r2SCAN+rVV10 predicts that C16H14Cu2I2N4S2 (P21/c) has an energy above the convex hull of 251 meV atom⁻¹, a cohesive energy per atom of 4.81 eV/atom, a mass density of 2.54 g cm⁻³ and a heat of formation with spin-orbit effects included of 0.001 eV/atom.